Crystal, Space group, Method, Result
Pt₅BaGe₃, Cmcm, DFT-r2SCAN, "intraband plasma frequency 3.01 eV; rms electron group velocity at E_F 4.17 ×10⁵ m/s; ρ·λ 24.1 ×10⁻¹⁶ Ω m²; ħω_p,min 2.24 eV; maximum Drude plasma frequency 3.54 eV; product of bulk resistivity and mean free path (ρ_0λ) along the optimal axis 18.6 ×10⁻¹⁶ Ω m²"
Pu₂KBr₅, Immm, r²SCAN+rVV10, magnetic moment per atom 0.00 Bohr magnetons per atom
SrLaMg2Rh, P4/mmm, DFT-r2SCAN, rhodium electric field gradient (V_zz) 19.7 ×10²¹ V/m²; electric field gradient asymmetry η at the rhodium nucleus 0.00
TaCrRa₂O₆, Fm3̄m, r²SCAN + SOC, magnetocrystalline anisotropy K -0.027 MJ/m³; MCA energy -0.023 meV per magnetic atom
Nb₂AmFrO₇, Pmc2₁, DFT-r2SCAN, energy separation between the spin-up and spin-down valence band maxima 2.00 eV; conduction band edge splitting ΔE_c between spin channels 0.51 eV
potassium hexafluorogermanate (K₂GeF₆), P6₃mc, DFT-HSE06, calculated band-gap energy 8.79 eV
SnAlSc₄N₂, P6̄m2, DFT-r2SCAN, elastic constant C11 228 GPa; elastic constant C12 62.6 GPa; elastic constant C13 55.2 GPa; elastic constant C33 235 GPa; elastic constant C44 79.2 GPa
Mg₄SrGe₂, P4₂/mnm, DFT-r2SCAN, Sr 4d partial density of states at the Fermi level per eV per Sr atom 0.54; Ge 4s partial density of states at the Fermi level per eV per Ge atom 0.029; Ge 4p partial density of states at the Fermi level per eV per Ge atom 0.27